Calculated properties

reaction Cu(acac)2(g) + N2H4(g) → Cu(s) + 4/3 Hacac(g) + 2/3 CH3CCH(g) + 2/3 CH2CO(g) + NHNH(g) + 2/3 H2O(g), Hacac: acetylacetone (enol), acac: acetylacetonate | ωB97M(2) with measured sublimation enthalpies (remark: the same calculation in ωB97M-V missed its lab check) | reaction enthalpy at 298 K 2.17 eV
amorphous In-Ga-Zn oxide (In:Ga:Zn = 1:1:2), O atom (bonded to 1 In, 1 Ga and 2 Zn; 3.20 Å from the defect) at an O vacancy (charge 0; the missing O was bonded to 2 In and 2 Zn; nearest metals Zn at 1.6 Å, In at 1.9 Å, In at 2.4 Å, Zn at 2.6 Å and Ga at 3.3 Å) | LAK on r2SCAN geometries (remark: such values missed their lab check; a learned potential made the glass) | ¹⁷O quadrupolar coupling constant C_Q 3.62 MHz
pristine AlN(10-10), Cl atom (bonded to Ta, and to Al of the surface; one of 4 alike) of intact adsorbed TaCl5, 1.08 nm⁻² coverage | PBEsol ΔSCF on r2SCAN+rVV10 geometries (remark: not checked against measurements; partly dissociated, with a bond stretched by over 18%; at best metastable, as a reacted form is lower) | Cl 2p3/2 CLS relative to gas-phase TaCl5 (Cl bonded to Ta, averaged over 5 atoms) -1.75 eV
the reaction Ti(N(CH3)2)2Cl2* → Ti(N(CH3)2)Cl2* + N(CH3)2* on Si-terminated C49-TiSi2(021) (axes a < c < b) | rev-vdW-DF2 (remark: this method puts whole depositions too far uphill) | reaction energy relative to isolated adsorbed species, without coadsorbate interactions -0.36 eV
β-Si3N4 (0001) facet functionalized with NH2 at 6.0/nm² and NH at 6.0/nm², Si atom (in C4H12N2Si; bonded to 2 N, and to N of the surface) of the adsorbed product of the step N-SiH(NMe2)2* + H → N-Si(NMe2)2* + H2 (earlier: SiH(NMe2)3 binds at N-H and loses NMe2 as HNMe2), 0.67 nm⁻² coverage | PBEsol ΔSCF on r2SCAN+rVV10 geometries (remark: not checked against measurements; the product may have lower forms) | Si 2p3/2 core-level shift relative to Si bonded to H and 3 N in gas-phase SiH(NMe2)3 -1.47 eV
Ni(tmeda)Cl2* + Al(CH3)3* → Ni(tmeda)Cl* + Al(CH3)3Cl* on Al-terminated NiAl(100), tmeda: tetramethylethylenediamine | rev-vdW-DF2 (remark: this method puts whole depositions too far uphill; a bond is so stretched that an adsorbate may be little more than its pieces) | reaction energy relative to isolated adsorbed species, without coadsorbate interactions -0.10 eV
gas-phase abstraction Ti(CH3)2Cp2 + Cl → Ti(CH2)(CH3)Cp2 + HCl | transition-state theory with Eckart tunneling on ωB97M-V//ωB97X-D3(BJ) (remark: not checked against measurements; in ωB97M-V at 300 °C it's limited by collisions, so only an upper bound; overstated, as the saddle lies below the reactants) | decadic logarithm of the reaction rate constant in cm³ per molecule per second at 100 °C in the high-pressure limit -9.4 | decadic logarithm of the reaction rate constant in cm³ per molecule per second at 200 °C in the high-pressure limit -9.3 | decadic logarithm of the reaction rate constant in cm³ per molecule per second at 300 °C in the high-pressure limit -9.3 | decadic logarithm of the reaction rate constant in cm³ per molecule per second at 400 °C in the high-pressure limit -9.3
interstitial O near the interface of HfO2/SiO2 on Si(110), 3.5 Å into the amorphous HfO2 from interface 3, the second interface of SiO2 with HfO2, bonded to 1 Hf + 1 Si at charge 0, bonded to 2 Hf + 1 Si at charge -2, Fermi level at the VBM of Si, against O2 molecules | r2SCAN meta-GGA (remark: one site in one model; its depth differs with its charge; not checked against measurements) | E_f (q = -2) -0.33 eV
diamond-cubic Ge [Fd-3m], Tc on Ge's site, in its lowest form at each charge | HSE06 hybrid DFT (remark: a charge isn't stable at this strain) | formation energy shift for q = 0 under +2% in-plane biaxial strain on (001), energetically preferred orientation -17 meV
Si-doped InAlP2 (P4̅m2), 1.56% Si_P, 3.4×10²⁰ cm⁻³, chemically ordered alloy, periodic neutral impurities, r2SCAN lattice of the undoped host, spin-orbit coupling neglected | LAK on r2SCAN geometries (remark: not checked against measurements) | energy of the conduction-band valley at fractional position 0.21 along the Γ→Z line relative to the conduction-band minimum, undoped host 0.137 eV | change on doping in the energy of the conduction valley at 0.21 of the way from Γ to Z relative to the band edge 0.000 eV | R-valley energy referenced to the CBM in the undoped host 0.323 eV | change upon doping in the energy offset of the R conduction valley from the CBM 0.001 eV
atomic Cu adsorbed on Al-terminated θ-CuAl2(001) precovered with 5.5 Cu per nm², 1.46 nm² surface supercell | RPBE//rev-vdW-DF2 (remark: the same calculation in rev-vdW-DF2 missed its lab check on clean surfaces; the surface itself rearranges; an adsorbed state may be short-lived; the layer has a lower arrangement that the search missed) | ΔE_form vs. Cu(s) -0.29 eV | coverage-induced change in adsorption energy from the clean surface (positive if weaker) -0.62 eV
dissociation of adsorbed HF into adsorbed F and H on Si-terminated Mo3Si(110) precovered with 8.9 F per nm², 1.35 nm² surface supercell | optB88-vdW//rev-vdW-DF2 (remark: the same calculation in rev-vdW-DF2 missed its lab check on clean surfaces' barriers; the surface itself rearranges) | activation energy from the adsorbed reactant 0.94 eV | activation energy of the reverse reaction from the separately adsorbed products 1.36 eV
rhodium adatom on magnesium (0001) | transition-state theory on r2SCAN+rVV10 (remark: this method missed its lab check on barriers) | Γ_hop per path in the easiest direction at 25 °C 1.2e+09 s⁻¹ | Γ_hop per path in the easiest direction at 100 °C 5.6e+09 s⁻¹ | Γ_hop per path in the easiest direction at 250 °C 3.2e+10 s⁻¹ | Γ_hop per path in the easiest direction at 400 °C 8.6e+10 s⁻¹
pristine (101) face of TiO2 in the anatase structure, ordered monolayer of the phosphonic acid C11H26NO3P (R-PO(OH)2 → RPO3H* + H*, R = 11-aminoundecyl, H* on a surface anion), areal density 2.58 nm⁻², 1-molecule supercell | rev-vdW-DF2 (remark: this kind of calculation missed its lab check; such changes were mostly too negative) | work function shift ΔΦ on coating (vacuum-level step, excluding band bending) -1.66 eV
zinc-blende GaAs [F-43m], Tc-for-Ga substitution, μ_tot(q = +1) = 1 μB, μ_tot(q = 0) = 0 μB | DD-r2SCAN + one-dimensional multiphonon theory with HSE06 coupling (remark: other routes probably dominate; such values missed their lab check badly, and real capture can be far faster) | σ_p (direct multiphonon, 300 K, q = 0) 4.2e-18 cm²
sphalerite-structure Al0.67Sc0.33N:(Mg,Hf) with 4.17 at.% Mg and 4.17 at.% Hf relative to all cations, fully relaxed, single Al28Sc16Hf2Mg2N48 SQS | r2SCAN meta-GGA (remark: not checked against measurements) | ΔE relative to wurtzite 119.6 meV per formula unit